First-principles data

r²SCAN+SOC predicts that an indium atom occupying a tin lattice site in Cs₂SrSn₂S₄ (cesium strontium tin sulfide) [C2/m, No. 12] (site fraction 1/6) (remark: doubtful: it includes the strain energy of another functional's geometry) has a substitution energy of -0.10 eV.
DFT (PBEsol) predicts that a germanium atom occupying an aluminum lattice site (next to 8 Al and 4 Cu) in intermetallic CuAl₇ [Cm, No. 8] (site fraction 1/42) has a substitution energy of 0.32 eV.
PBEsol+D3(BJ) predicts that an antimony atom occupying a phosphorus lattice site (site 3 of 3) in Al4 N1 P3 [R3m, No. 160] (site fraction 1/12) (remark: doubtful: it includes the strain energy of another functional's geometry) has a substitution energy of 2.10 eV.
MACE-MPA-0 (machine-learned potential) gives Bi substituting for Cd in CdB2GeO6 [R-3] (1 in 4) a substitution energy of 0.44 eV.
SOGGA gives Nb substituting for Ta in TaNi9Sb2 [P4/mmm] (1 in 4) a substitution energy of 0.26 eV.
r²SCAN+rVV10+SOC gives a molybdenum atom occupying a tantalum lattice site in intermetallic TaRuPt₂ [P4/mmm, No. 123] (site fraction 1/8) a substitution energy of 2.04 eV.
HSE06 hybrid DFT gives Ba substituting for Sr in SrLa2Ag [P4mm] (1 in 8) a substitution energy of 0.06 eV.
DFT (PBEsol) predicts that a chlorine atom occupying an oxygen lattice site (5-fold site) in Ba₄Ir₂O₉ (barium iridium oxide) [P3̄m1, No. 164] (site fraction 1/18) has a substitution energy of 0.59 eV.
r²SCAN+rVV10 predicts that a bismuth atom occupying a molybdenum lattice site in HfMoO₄ (hafnium molybdenum oxide) [I4₁/amd, No. 141] (site fraction 1/4) has a substitution energy of 2.86 eV.
r2SCAN meta-GGA gives a nitrogen atom occupying an oxygen lattice site (4-fold site) in T′-type La₃Ni₂O₆ (site fraction 1/18) (remark: doubtful: the cells may be in different spin or electronic states, so their differences needn't come from the stated change) a substitution energy of 4.65 eV.
r²SCAN+D3(BJ) gives Cu substituting for Cd in Ca2CdAsSb [Cmc21] (1 in 6) (remark: doubtful) a substitution energy of 0.93 eV.
r²SCAN+rVV10 predicts that a rhodium atom occupying a tungsten lattice site (6-fold site) in triclinic La₂W₂O₉ (site fraction 1/4) (remark: doubtful: it includes the strain energy of another functional's geometry) has a substitution energy of 8.33 eV.
BEEF-vdW predicts that a scandium atom occupying an yttrium lattice site in intermetallic LaY₂Ir₇Cu₂ [C2/m, No. 12] (site fraction 1/6) (remark: doubtful: it includes the strain energy of another functional's geometry) has a substitution energy of 0.32 eV.
MACE-MPA-0 (machine-learned potential) gives Eu substituting for Ba in BaPtGaSn2 [I4mm] (1 in 5) a substitution energy of 0.24 eV.
rSCAN gives a bromine atom occupying a boron lattice site in AlB2-type TiB₂ (site fraction 1/16) a substitution energy of 10.41 eV.
r²SCAN+rVV10 predicts that an iridium atom occupying a vanadium lattice site in shcherbinaite (V₂O₅) (site fraction 1/8) has a substitution energy of 7.02 eV.
r²SCAN+SOC gives an indium atom occupying a gold lattice site (site 6 of 7) in intermetallic Au₁₃Cu₂ [P1̄, No. 2] (site fraction 1/26) (remark: doubtful: it includes the strain energy of another functional's geometry) a substitution energy of -0.53 eV.
DFT (PBEsol) gives an yttrium atom occupying a gadolinium lattice site in zircon GdVO₄ (site fraction 1/6) a substitution energy of -0.17 eV.
r²SCAN+D3(BJ) predicts that an indium atom occupying a tin lattice site (site 1 of 4) in S1 Se3 Sn2 [P3m1, No. 156] (site fraction 1/12) has a substitution energy of 0.45 eV.
r²SCAN+D3(BJ)-ATM predicts that Sn substituting for In in Pd2InGa [P63/mmc] (1 in 8) has a substitution energy of -0.02 eV.
HSE06 hybrid DFT gives a ruthenium atom occupying a cobalt lattice site in L21 Co₂FeSi (site fraction 1/16) (remark: doubtful: it includes the strain energy of another functional's geometry) a substitution energy of -0.20 eV.
r2SCAN meta-GGA predicts that Pd substituting for Ni (site 1 of 3) in TaNi7 [P-6m2] (1 in 21) has a substitution energy of -0.10 eV.
DFT (PBEsol) gives a gold atom occupying a gallium lattice site in chalcopyrite CuGaS₂ (site fraction 1/8) a substitution energy of 2.36 eV.
DFT (PBEsol) predicts that a zinc atom occupying an indium lattice site in intermetallic ScZrIn [P6₃/mmc, No. 194] (site fraction 1/12) has a substitution energy of 0.65 eV.